r²SCAN+U gives ScVO3 (Pnma) a mean atomic volume of 10.3 Å³ per atom.